{"compound": "La₂OSe₂(110) surface", "space_group": "Cmc2₁, #36", "system": "8.0 Å film", "method": "PBEsol+D3(BJ)", "ionization energy [eV]": 4.76}